Computed values

Formula; Space group; System; Theory; Remark; Result
bare C54-TiSi2(001); -; "reaction HfCl4 → HfCl3* + Cl* at a full inhibitor layer of butylphosphonic acid (bound by BuPO3H2 → PC4H10O3* + H*; 3.8 per nm²), less one molecule per cell,, 1.57 nm² cell"; optB88-vdW//r²SCAN+rVV10; "not checked against measurements; other bonds change too; the slab has a lower form"; reaction energy (from the separated reactants to the adsorbed products) -1.61 eV
wet-chemical Ge-Si bond oxidation in native-oxide-capped SiGe (cluster model Ge(OSiH3)2(SiH3)-SiH3) by aqueous HO2⁻; -; with 3 more explicit water molecules and 1 mol dm⁻³ etchant, oxidation in more than one step, not the most favourable route found; PBE0-D3(BJ)/SMD//B3LYP-D4; "this method missed its lab check; rough, as a constrained structure stands in for a saddle; ωB97M-V's barriers for Ge and SiGe are far above those from measured etch rates"; Gibbs energy barrier at 25 °C (largest rise from the reactants or any minimum reached first) 27.2 kJ/mol
diamond cubic Si; Fd-3m; F on Si's site, neutral, 1 unpaired electron, F relaxed off the site, like an interstitial beside a vacancy, 1e20 defects/cm³; PBEsol (partly with r²SCAN force constants) + T-matrix and Boltzmann transport; "the same calculation in r2SCAN missed its lab check; leaves out scattering by the defect's spin or reorientation; rough, as its spin state depends on the k-points; rough, as an atom is too loosely held to be harmonic"; "mean phonon-defect scattering rate from the mass change alone (1 THz) 0.0033 ns⁻¹; mean phonon-defect scattering rate from the mass change alone (1.5 THz) 0.018 ns⁻¹; mean phonon-defect scattering rate from the mass change alone (2 THz) 0.063 ns⁻¹; mean phonon-defect scattering rate from the mass change alone (3 THz) 0.69 ns⁻¹; mean phonon-defect scattering rate from the mass change alone (4 THz) 3.9 ns⁻¹; mean phonon-defect scattering rate from the mass change alone (6 THz) 8.4 ns⁻¹"
gas-phase reaction WO2F2 → WOF2 + O; -; -; a collision-limit estimate on r²SCAN-D4//PBE0-D3(BJ) with Lindemann falloff; "not checked against measurements; the products need a change of spin"; log10 of an upper bound on the rate constant in s⁻¹ (300 °C, in 100 Pa of N2) -47.1
amorphous In-Ga-Zn-O (In:Ga:Zn = 5:1:3); -; "O atom (bonded to 1 In, 1 Ga and 2 Zn; 2.81 Å from the defect) at an O vacancy holding one H (charge -1; as H on metal; the missing O was bonded to 2 In, 1 Ga and 1 Zn; nearest metals In at 1.8 Å, In at 1.9 Å, In at 2.7 Å, In at 3.3 Å and Ga at 3.6 Å)"; HSE06 on r²SCAN geometries; "such values missed their lab check; a learned potential made the glass; it may ionize in a larger cell; metals trap two of the electrons, and in HSE06 such forms are almost never as stable as charge +1; the sign means little, as η is near 1"; quadrupole coupling C_Q of ¹⁷O -2.42 MHz
Al segregated at the fcc Ir Σ5 (310)[001] symmetric tilt GB; -; taking the place of iridium atoms, 1.07 solute atoms per square nanometre; PBEsol + Landauer transport; "the same calculation in r2SCAN missed its lab check on pure metals' clean boundaries; may not be converged"; "specific resistance added to the clean boundary's 0.039 fΩ m²; specific resistance 0.822 fΩ m²; mean electron reflection probability 62.9 %; Landauer conductance per area 0.7643 ×10¹⁵ S/m²"
the reaction Mo(CH2CHCH2)Cp(CO)* → Mo(CH2CHCH2)(Cp)* + CO* on Mo(111); -; -; harmonic transition-state theory on r²SCAN+rVV10//rev-vdW-DF2; "the same calculation in rev-vdW-DF2 missed its lab check on barriers; a lower minimum than the products' lies just after the saddle"; log10 of the backward rate constant in s⁻¹ (300 °C, per site at unit coverages) 10.0
SiHCl3 on Si-terminated TaSi2(10-12); -; -; detailed balance with unit sticking on r²SCAN+rVV10//rev-vdW-DF2; "the same calculation in rev-vdW-DF2 missed its lab check on binding energies; some starts fell apart, so it may be short-lived"; "log10 of the desorption rate constant in s⁻¹ (200 °C) 12.2; log10 of the desorption rate constant in s⁻¹ (300 °C) 12.7; log10 of the desorption rate constant in s⁻¹ (400 °C) 13.1"
monoclinic (P21/c) ZrO2 where V occupies 12.5% of the cation sites and N occupies 6.25% of the anion sites; -; relaxed lattice parameters and positions (zero stress), one Zr28V4O60N4 SQS, no configurational averaging; r²SCAN+rVV10; -; "mean Born effective charge of V 4.70 e; mean Born effective charge of Zr 5.39 e; mean Born effective charge of O -2.67 e; mean Born effective charge of N -2.39 e"
Co(CO)3(NO) on p(2×2)-O/Ru(0001), 0.25 ML O in hcp hollows; -; adsorbed as the whole molecule, 0.99 per square nanometre; rev-vdW-DF2; -; shortest bond from adsorbate Co to surface Ru 2.62 Å
gas-phase reaction ZrF(OMe)3 → ZrF(OMe)2 + OMe; -; -; ωB97M(2)//PBE0-D3(BJ); not checked against measurements; bond dissociation enthalpy at 298 K 476.0 kJ/mol
splitting of Al(CH3)Br* into co-products AlBr* and CH3* on the (110) face of tungsten; -; -; harmonic transition-state theory on optB88-vdW//rev-vdW-DF2; "the same calculation in rev-vdW-DF2 missed its lab check on barriers; the barrier may be far too high, as the path may not begin at the reactant's lowest pose; no saddle, as the path falls straight to the products"; log10 of the backward rate constant in s⁻¹ (300 °C, per site at unit coverages) 8.7
amorphous In-Ga-Zn-O (In:Ga:Zn = 4:2:3); -; "In atom (bonded to 4 O; to 5 O without the defect; 2.89 Å from the defect) at an O vacancy (charge 0; the missing O was bonded to 1 In, 1 Ga and 2 Zn; nearest metals Ga at 1.7 Å, Zn at 1.9 Å, Zn at 2.0 Å, In at 2.9 Å and Ga at 3.2 Å)"; r²SCAN; "not checked against measurements; a learned potential made the glass; with the core hole its sign may differ"; "initial-state In 1s binding-energy shift (relative to its element's mean in the defect-free film) 0.85 eV; initial-state In 1s binding-energy shift (relative to the same atom without the defect) 0.22 eV"
Cl on O's site in amorphous InGaZnO4 of low density (4.75 g/cm³); -; at an O site originally bonded to Ga at 1.88 Å, Zn at 2.01 Å, In at 2.26 Å, In at 2.45 Å, Fermi level at the conduction band minimum, against ½Cl2 and ½O2; HISS; "a learned potential made the glass; not checked against measurements; one site in one model"; "formation energy (charge +1) 2.26 eV; formation energy (charge -1) 1.73 eV"
free-standing (001) slab of polar orthorhombic (Pca21) ZrO2 with 6 cation layers; -; polarization along c, 1 Cl⁻ adsorbed on the positive surface and 1 H⁺ on the negative surface per 27 Å² cell; HSE06 on r²SCAN+rVV10 geometries; "not checked against measurements; rough, as the bare film leaves this phase"; energy change from the bare film (per pair of charges put on the faces, taking up HCl, negative if favorable) -1.348 eV
C5Me5H adsorbed on α-cristobalite SiO2(101) with 4.9 single silanols per nm²; -; adsorbed as the whole molecule, 0.61 per square nanometre; r²SCAN+rVV10; -; "deformation energy of the surface 0.10 eV; deformation energy of the adsorbate 0.01 eV; interaction energy of the deformed adsorbate and surface -0.97 eV; nonlocal dispersion term of the adsorption energy -0.44 eV"
Si–O bond breaking by HF2⁻(aq) in the SiF3-OB(OH)2 cluster model of borosilicate glass; -; 3 additional explicit H₂O, etchant at 1 mol L⁻¹, alternative pathway (associative) rather than the lowest found; ωB97M-V/C-PCM//B3LYP-D4; "this method missed its lab check; rough, as a constrained structure stands in for a saddle"; Gibbs energy barrier at 25 °C (largest rise from the reactants or any minimum reached first) 19.3 kJ/mol
Ca/V co-substituted wurtzite AlN with cation-site fractions of 4.17% Ca and 2.08% V; -; relaxed lattice parameters and positions (zero stress), one Al45Ca2VN48 SQS, no configurational averaging; r²SCAN+rVV10; -; "effective coordination number of Al 4.0; mean bond length of Al 1.892 Å; effective coordination number of Ca 4.0; mean bond length of Ca 2.219 Å; effective coordination number of V 4.0; mean bond length of V 1.825 Å"
reaction Ta(N(CH3)2)2N* → Ta(N(CH3)2)2* + N* on N-terminated ε-TaN(10-11); -; -; r²SCAN+rVV10//rev-vdW-DF2; this method puts whole depositions too far uphill; reaction energy (each species adsorbed separately) 1.38 eV
V lattice-matched in-plane to an Ni(111) substrate; -; -; r²SCAN+rVV10; this method missed its lab check on wetting; "energy per atom to add monolayer 1 from the unstrained bulk metal (negative if it wets) 0.46 eV; change in surface energy from the first monolayer, against the bulk metal 1.43 J/m²; binding energy per atom of the first monolayer against free atoms (positive if bound) 4.45 eV"
Ni3Sb; Pmmn, No. 59; (010) top surface, in-plane current perpendicular to [100], single crystal, fully diffuse surfaces, setting with a < b; r²SCAN + a Boltzmann size-effect model; "not checked against measurements; its bulk resistivity comes from a calculation that missed its lab check"; "thin-film resistivity at 295 K (5 nm thick) 20.7 μΩ cm; thin-film resistivity at 295 K (10 nm thick) 16.0 μΩ cm; thin-film resistivity at 295 K (20 nm thick) 13.6 μΩ cm"
monoclinic hafnia; -; substitutional Br impurity at the O site, ground-state structure at each charge state q; DD-r²SCAN; not checked against measurements; "transition level above valence band (+1/0) 5.78 eV; pressure coefficient of the transition level's height above the valence band (+1/0) 21 meV/GPa; pressure coefficient of the transition level's depth below the conduction band (+1/0) -13 meV/GPa"
tantalum; Im-3m, No. 229; Ag diffusing by the vacancy mechanism, occupying the Ta lattice site, associated with a missing Ta atom; r²SCAN; -; "Bader charge of Ag (at the transition state) -0.79 e; magnetic moment of Ag (at the transition state) 0.0 μB; relaxation volume (at the transition state) -7.4 Å³; shortest Ag-Ta distance (at the transition state) 2.82 Å"
gas-phase DI channel e⁻ + SiHF2 → 2e⁻ + SiHF⁺ + F; -; -; B2GP-PLYP-D3(BJ)//ωB97X-D3(BJ); not checked against measurements; thermochemical threshold energy at 0 K 14.57 eV